DFT results

formula; symmetry; case; method; result
Co3Ni; R-3m; ε_biax = -1.5% in the (0001) plane; LDA+SOC; "density of states within about 0.2 eV of the Fermi energy 1.156 states/eV per atom; maximum spin magnetic moment on a single atom 1.509 μB; magnitude of the largest atomic orbital magnetic moment 0.060 μB"
FeMn3Ni3; R3m; -; v2-sregTM; density of states within about 0.2 eV of the Fermi energy 1.509 states/eV per atom
NiAs-type VS; P63/mmc; at 2.5 GPa; PBEsol; "density of states within about 0.2 eV of the Fermi energy 0.697 states/eV per atom; mean Fermi velocity ⟨vF⟩ 3.856 10⁵ m/s"
Mg2Co2Ga3; C2/m; -; LDA; density of states within about 0.2 eV of the Fermi energy 0.576 states/eV per atom
Fe3As; Pm-3n; -; revTPSS; "density of states within about 0.2 eV of the Fermi energy 0.625 states/eV per atom; spin polarization P close to the Fermi level -43.32 %; maximum spin magnetic moment on a single atom 2.411 μB; energy difference ΔE with respect to the Pm-3m phase -36.55 meV/atom"
β-tungsten diphosphide; -; +2.25% shear deformation between [001] and [100]; r2SCAN; "density of states within about 0.2 eV of the Fermi energy 0.168 states/eV per atom; energy difference ΔE with respect to the unstrained lattice 3.852 meV/atom; shear component of the stress tensor 3.696 GPa"
AgCu5P; P4/mmm; ε_biax = +1.2% in the (100) plane; LDA; density of states within about 0.2 eV of the Fermi energy 0.336 states/eV per atom
Ni3CuAl2; P3m1; -; mBEEF; density of states within about 0.2 eV of the Fermi energy 0.653 states/eV per atom
Ag2Ni; P-3m1; -; vdW-DF2; "density of states within about 0.2 eV of the Fermi energy 0.852 states/eV per atom; mean Fermi velocity ⟨vF⟩ 3.725 10⁵ m/s"
HfFe2; Fd-3m; with the lattice vectors of HfMo2; HISS; "density of states within about 0.2 eV of the Fermi energy 0.471 states/eV per atom; spin polarization P close to the Fermi level 40.34 %; maximum spin magnetic moment on a single atom 3.219 μB"
LuCuNiGe2; I-4m2; -; r2SCAN; density of states within about 0.2 eV of the Fermi energy 0.357 states/eV per atom
Ti3Ta2AlC2; P3m1; -; LDA; density of states within about 0.2 eV of the Fermi energy 0.685 states/eV per atom